DFT results

We ran DD-RSH-CAM on Zr on La's site in La3AlO6 in Cmc21 (site 8b at 0.19 0.39 0.04) (remark: further charges may be stable) and found that its transition level ε(1+/1-) measured from the VBM is 5.94 eV and its transition level ε(1+/1-) measured down from the CBM is 1.22 eV.